Computed values

- (101) face of alpha-cristobalite SiO2 carrying 4.9 hydroxyls per square nanometre as single silanols, C atom (in C4H12NOSi; bonded to 3 H and Si) of the adsorbed product of the step O-SiMe2(NMe2)* + N2O → O-SiMe(NMe2)(OMe)* + N2 (earlier: SiMe2(NMe2)2 binds at O-H and loses NMe2 as HNMe2), coverage 0.61 per nm²: r²SCAN ΔSCF on r²SCAN+rVV10 geometries (remark: not checked against measurements; the product may have lower forms) ΔEb(C 1s) vs. C bound to 3 H and one Si in gaseous (CH3)2Si[N(CH3)2]2 0.81 eV, C 1s BE shift (initial-state only, vs. C bound to 3 H and Si in (Me2N)2SiMe2 gas) 1.19 eV, relaxation part of the C 1s BE shift with respect to C bonded to 3 H and one Si in gas-phase BDMADMS -0.38 eV